First-principles data

## hydrogen interstitial in melt-quenched amorphous InGaZnO4 (3 K/ps), model 3 (168 atoms/cell), Fermi level at E_C, reservoir ½H2
HISS results
remark: a learned potential made the glass; the activation energy is too high, to judge by measurements
ΔE_f(min) + ΔE_m(long-range) for charge state +1: 0.68 eV

## V_O in amorphous In-Ga-O (In:Ga = 1:2 at. ratio), model 3 (180 atoms/cell), Fermi level at E_C, reservoir ½O2
HSE06 (relaxed in HSE06) results
remark: a learned potential made the glass; not checked against measurements
ΔE_f(min) + ΔE_m(long-range) for charge state +2: 3.72 eV

## H at an interstitial site in amorphous In-Ga-Zn oxide (In:Ga:Zn = 10:1:1 at. ratio), model 3 (177 atoms/cell), Fermi level at E_C, reservoir ½H2
HISS results
remark: a learned potential made the glass; the activation energy is too high, to judge by measurements
ΔE_f(min) + ΔE_m(long-range) for charge state +1: 0.09 eV